{"compound": "glassy SiO2–B2O3–ZnO (65.9 mol% SiO2, 22 mol% B2O3, 12.2 mol% ZnO)", "method": "r²SCAN+rVV10", "remark": "a learned potential made the glass; the cells have voids", "mass density [g/cm3]": 2.35}